Computed values

Compound & Symmetry & Case & Theory & Remark & Result \\
\hline
Nb$_4$Mo & - & (110) film, thickness ≈ 10 Å, indexed as {310} in the underlying cubic cell, Ni substituted for the outermost Nb & HSE06 & - & DOS near E$_F$ (about ±0.2 eV) 0.668 states/eV per atom \\
(1 1 0)-oriented Tl$_2$ReCl$_2$Br$_4$ surface & C2/m & 11.5 Å thick & PBEsol & not the ground state & E$_{vac}$ − E$_{CBM}$ 4.99 eV \\
D022 vanadium trialuminide & - & Re replacing Al (Re$_{Al}$) (site 2 of 2), 1/27 substitution & WC & doubtful: it includes the strain energy of another functional's geometry & energy of substitution 1.49 eV \\
GaAlNP & Pmn2$_1$ & - & PET-OMat-S (machine-learned potential) & - & Voigt–Reuss–Hill shear modulus 60.57 GPa; aggregate Young's modulus Y (VRH) 152.2 GPa; Voigt-Reuss-Hill Poisson ratio ν$_{VRH}$ 0.256; Vickers hardness predicted by an empirical model 9.147 GPa \\
chromium aluminum carbide (Cr$_2$AlC) & R3m & (11$\bar{2}$0) facet, 5.6 Å thick & HISS & doubtful: it includes the strain energy of another functional's geometry & surface formation energy 0.57 J/m² \\
(1 0 0)-oriented PbCuF$_4$ surface & C2/m & 11.7 Å thick & optPBE-vdW & - & ionization energy 6.73 eV \\
Ta$_2$Co$_3$Au$_2$ & R$\bar{3}$m & - & r²SCAN & - & length of lattice vector a 4.225 angstrom; c-axis lattice parameter 20.07 angstrom \\
Ca$_4$Cu$_3$Al & Pmm2 & - & HSE06 & - & DOS near E$_F$ (about ±0.4 eV) 0.541 states/eV per atom \\
(1 0 0)-oriented LiSbS surface & P2$_1$/m & 8.8 Å thick & HSEsol & doubtful: it includes the strain energy of another functional's geometry & surface formation energy 0.28 J/m² \\
(1 1 0)-oriented KAgC$_2$ surface & P4/mmm & 12.0 Å thick & TASK & - & E$_{vac}$ − E$_{CBM}$ 1.53 eV \\
Mg2Ga2S5 & P-3m1 & sheet, 2 layers & HSE06+D3 & - & theoretical lowest direct bandgap 2.495 eV; orientationally averaged effective hole mass (harmonic average) 0.586 m_0 \\
(1 1 0)-oriented TaCoNiAl surface & F$\bar{4}$3m & 6.3 Å thick & SOGGA & - & electron work function 4.47 eV \\
Mg$_2$WRh$_3$ & P4/mmm & neutral O interstitial (O$_{i}$), pure-element reservoirs, 24-atom supercell & optPBE-vdW & doubtful: it includes the strain energy of another functional's geometry & formation enthalpy -1.97 eV \\
Ti$_5$VAlC$_3$ & R3m & neutral Al antisite on the vanadium site (Al$_{V}$), 40-atom supercell & PBEsol & doubtful & total magnetization of the cell 0.605 Bohr magnetons; maximum spin magnetic moment on a single atom 0.176 Bohr magnetons \\
GdSi & Pnma & (010) surface, 3.8 Å film & PBEsol & - & surface formation energy 1.32 J/m² \\
(0 1 0)-oriented TiNiGe surface & Pnma & 5.6 Å thick & LDA & doubtful: it includes the strain energy of another functional's geometry & surface formation energy 2.81 J/m² \\
(0 1 0)-oriented oP10-iron tetraboride surface & - & 5.3 Å thick & r²SCAN & doubtful & electron work function 5.72 eV \\
HfSn4S9Se & Cm & sheet, 2 layers & rVV10 & - & energy of cleavage 0.37 J/m² \\
Cu2In2Sb & C2/m & (100) surface, 17.2 Å film & r²SCAN & - & DOS near E$_F$ (about ±0.2 eV) 0.351 states/eV per atom \\
CaPd$_2$Sn & - & (001) film, around 11 Å in thickness, indices relative to the ordered structure's axes, outermost Ca exchanged for Sr & PBEsol & - & mean nearest-neighbour distance 2.759 angstrom; distance between the outermost atomic planes 8.972 angstrom; substituent–host NN distance in the slab 2.988 angstrom \\
Y$_2$PdAs$_2$ & P6$_3$mc & - & r²SCAN & - & ΔH$_f$ -1.51 eV/atom \\
Ca2Sn2SeS3 & I4/mmm & - & B3PW91 & - & volume 24.8 Å³ per atom \\
TiIn & - & (001) film, ~10 Å thick ({10-10} of the parent hexagonal lattice), outermost In replaced by Ga & HSE06 & - & theoretical bandgap energy 0.00 eV \\
(11$\bar{2}$0)-oriented ordered AlP$_{0.5}$As$_{0.5}$ surface & R$\bar{3}$m & 3.6 Å thick & SCAN+rVV10 & doubtful: it includes the strain energy of another functional's geometry & surface formation energy 0.63 J/m² \\